DFT results

With HSE06 ΔSCF on r2SCAN+rVV10 geometries, we obtain for an O atom (bonded to C; accepting 3 H bonds from O) of intact adsorbed hexafluoroacetylacetone (enol) on hydroxylated hexagonal La2O3(0001) surface at a coverage of 10.0 OH nm⁻² (θ = 0.83 nm⁻²) (remark: not checked against measurements; one of several forms of this termination; the surface is metastable, as it has a lower form; a bond of the surface opens; a little less sure, as it converged slowly) a core-level O 1s binding-energy shift (relative to O bonded to C in gaseous Hhfac) of -4.32 eV.